Calculated properties

NbOsTe4 (Pmn2_1, orthorhombic), relaxed using the r2SCAN functional, a the shortest axis and c the longest; r2SCAN+SOC + Boltzmann transport with a constant mean free path (remark: the same calculation in r2SCAN missed its lab check; without dispersion, so weakly bound layers or chains may lie too far apart; so anisotropic that a polycrystal's value can lie far from the mean); Hall carrier concentration nH at 295 K (from the magnitude of the mean RH): 0.606 ×10²² cm⁻³; μH/λ at 295 K (mean free path λ in nm): 1.74 cm2/V·s
B20 PtAl (P213), r2SCAN structure; PBEsol + Boltzmann transport with a constant mean free path (remark: the same calculation in r2SCAN missed its lab check); Hall carrier concentration nH at 295 K (from the magnitude of the mean RH): 0.398 ×10²² cm⁻³; μH/λ at 295 K (mean free path λ in nm): 4.33 cm2/V·s
LuNi (Pnma), r2SCAN structure, axes b < c < a; r2SCAN + Boltzmann transport with a constant mean free path (remark: this method missed its lab check; the bands' parts of the mean Hall coefficient nearly cancel, so unequal scattering could change even its sign; so anisotropic that a polycrystal's value can lie far from the mean); Hall carrier concentration nH at 295 K (from the magnitude of the mean RH): 12.7 ×10²² cm⁻³; μH/λ at 295 K (mean free path λ in nm): 0.355 cm2/V·s
ScRuP (P-62m, hexagonal), r2SCAN-relaxed structure; r2SCAN+SOC + Boltzmann transport with a constant mean free path (remark: the same calculation in r2SCAN missed its lab check; so anisotropic that a polycrystal's value can lie far from the mean); Hall carrier concentration nH at 295 K (from the magnitude of the mean RH): 0.395 ×10²² cm⁻³
NiAs-type RhBi (P63/mmc), r2SCAN structure; HSE06 + Boltzmann transport with a constant mean free path (remark: the same calculation in r2SCAN missed its lab check; the lattice has imaginary phonons at 295 K in one or more functionals; the mean Hall coefficient's sign depends on the scattering that is assumed); Hall carrier concentration nH at 295 K (from the magnitude of the mean RH): 25.2 ×10²² cm⁻³; μH/λ at 295 K (mean free path λ in nm): 0.252 cm2/V·s
Ca3Ag2Al7 (R-3m, rhombohedral), r2SCAN-relaxed structure; HSE06 + Boltzmann transport with a constant mean free path (remark: the same calculation in r2SCAN missed its lab check; the mean Hall coefficient's sign depends on the scattering that is assumed); Hall carrier concentration nH at 295 K (from the magnitude of the mean RH): 42.0 ×10²² cm⁻³; μH/λ at 295 K (mean free path λ in nm): 0.0943 cm2/V·s
SrCu (P6_3/mmc, hexagonal), r2SCAN-relaxed structure; LAK + Boltzmann transport with a constant mean free path (remark: the same calculation in r2SCAN missed its lab check; without dispersion, so weakly bound layers or chains may lie too far apart); Hall carrier concentration nH at 295 K (from the magnitude of the mean RH): 3.77 ×10²² cm⁻³; μH/λ at 295 K (mean free path λ in nm): 0.834 cm2/V·s
B33 HfNi, crystal structure from r2SCAN, cell edges a, c, b in order of increasing length; PBEsol + Boltzmann transport with a constant mean free path (remark: the same calculation in r2SCAN missed its lab check); Hall carrier concentration nH at 295 K (from the magnitude of the mean RH): 16.0 ×10²² cm⁻³; μH/λ at 295 K (mean free path λ in nm): 0.278 cm2/V·s
Nb6Zn7 (R-3m, rhombohedral), r2SCAN-relaxed structure; r2SCAN+SOC + Boltzmann transport with a constant mean free path (remark: the same calculation in r2SCAN missed its lab check); Hall carrier concentration nH at 295 K (from the magnitude of the mean RH): 0.963 ×10²² cm⁻³; μH/λ at 295 K (mean free path λ in nm): 2.03 cm2/V·s
alpha-moly disilicide, r2SCAN-relaxed structure; r2SCAN+SOC + Boltzmann transport with a constant mean free path (remark: the same calculation in r2SCAN missed its lab check); Hall carrier concentration nH at 295 K (from the magnitude of the mean RH): 1.17 ×10²² cm⁻³; μH/λ at 295 K (mean free path λ in nm): 0.902 cm2/V·s
L10 TiGa (P4/mmm), r2SCAN structure; HSE06 + Boltzmann transport with a constant mean free path (remark: the same calculation in r2SCAN missed its lab check); Hall carrier concentration nH at 295 K (from the magnitude of the mean RH): 13.9 ×10²² cm⁻³; μH/λ at 295 K (mean free path λ in nm): 0.443 cm2/V·s
Zr5Sn3 (P63/mcm), r2SCAN structure; LAK + Boltzmann transport with a constant mean free path (remark: the same calculation in r2SCAN missed its lab check); Hall carrier concentration nH at 295 K (from the magnitude of the mean RH): 2.32 ×10²² cm⁻³; μH/λ at 295 K (mean free path λ in nm): 0.900 cm2/V·s